crystal; case; functional; remark; intensity-weighted average harmonic wavenumber [cm^-1]
SiO2(101) (α-cristobalite, 4.9 single silanols/nm²); "band of the bend of OH bonded to Si (mixed with the Si-O stretch of OH bonded to Si; motion of the slab's own bonds; the lower in wavenumber of 2 such; 2 modes per cell) at the reacting site before the step Zn-O-H* + HfCl4 → Zn-O-HfCl3* + HCl (earlier: ZnMe2 binds at O-H and loses Me as CH4, then H2O replaces the grafted group's Me with OH, releasing CH4), lateral cell size 1.6 nm²"; r²SCAN+rVV10; such values missed their lab check in r2SCAN+rVV10; 989